DFT results

Q: What does harmonic transition-state theory on rev-vdW-DF2 give for the reaction CHCHCHCCHCH* → CHCHCCH* + C2H2* on Ru(10-11) (remark: this method missed its lab check on barriers)?
A: The 200 °C forward rate constant, log10(k/s⁻¹) is 5.9, the 300 °C forward rate constant, log10(k/s⁻¹) is 7.2, the 400 °C forward rate constant, log10(k/s⁻¹) is 8.2 and the log10 of the backward rate constant in site⁻¹ s⁻¹ at 300 °C and unit coverages is 4.0.

Q: What does harmonic transition-state theory on RPBE//rev-vdW-DF2 give for *MoOBr → *MoBr + *O over Mo(321) (remark: the barrier may be far too high, as the path may not begin at the reactant's lowest pose)?
A: The 200 °C forward rate constant, log10(k/s⁻¹) is 6.9, the 300 °C forward rate constant, log10(k/s⁻¹) is 7.9, the 400 °C forward rate constant, log10(k/s⁻¹) is 8.7 and the log10 of the backward rate constant in site⁻¹ s⁻¹ at 300 °C and unit coverages is 6.2.